Calculated properties

r²SCAN gives BaSrSc2Rh4 (P4/mmm) a bulk modulus of 86 GPa.